According to r²SCAN, a neutral N vacancy (5-fold site) in MnMg3N3 (Cmcm, orthorhombic) (28-site supercell) has a mean radial shift ⟨Δr⟩ of the defect's first neighbours (negative if inward) of 0.071 Å and a largest displacement magnitude among host-lattice atoms of 0.250 Å. At the r²SCAN level, a neutral Mo antisite on the Al site (next to 3 Al, 12 Co and 1 Mo) in Al2Co8MoNb (P3m1, trigonal) (36-site supercell) shows a mean radial shift ⟨Δr⟩ of the defect's first neighbours (negative if inward) of 0.003 Å and a largest displacement magnitude among host-lattice atoms of 0.054 Å. According to r²SCAN, a neutral Cu antisite on the Mg site in Cu9ScMg2 (C2/m, monoclinic) (36-site supercell) has a mean radial shift ⟨Δr⟩ of the defect's first neighbours (negative if inward) of -0.034 Å and a largest displacement magnitude among host-lattice atoms of 0.214 Å. At the r²SCAN+D3(BJ) level, a neutral Mo vacancy (site 2 of 2) in TaMo2VS8 (Pmm2, orthorhombic) (24-site supercell) (remark: doubtful: the cell, or its vacuum, may be too small for this result) shows a mean radial shift ⟨Δr⟩ of the defect's first neighbours (negative if inward) of 0.119 Å and a largest displacement magnitude among host-lattice atoms of 0.649 Å. According to r²SCAN, a neutral Si vacancy in Co2CaSiP (I4mm, tetragonal) (25-site supercell) has a mean radial shift ⟨Δr⟩ of the defect's first neighbours (negative if inward) of 0.098 Å and a largest displacement magnitude among host-lattice atoms of 0.134 Å. At the r²SCAN level, a neutral Ta vacancy in TaV2Fe3 (P4/mmm) (24-atom cell) (remark: doubtful) shows a mean radial shift ⟨Δr⟩ of the defect's first neighbours (negative if inward) of -0.120 Å and a largest displacement magnitude among host-lattice atoms of 0.212 Å. At the r²SCAN level, a neutral Mg vacancy in Pt6Mg2B (P4/mmm, tetragonal) (36-site supercell) shows a mean radial shift ⟨Δr⟩ of the defect's first neighbours (negative if inward) of 0.075 Å and a largest displacement magnitude among host-lattice atoms of 0.320 Å. At the r²SCAN level, a neutral Pd vacancy (next to 2 S and 2 Se) in Pd2SeS3 (P21, monoclinic) (24-site supercell) shows a mean radial shift ⟨Δr⟩ of the defect's first neighbours (negative if inward) of -0.010 Å and a largest displacement magnitude among host-lattice atoms of 0.163 Å.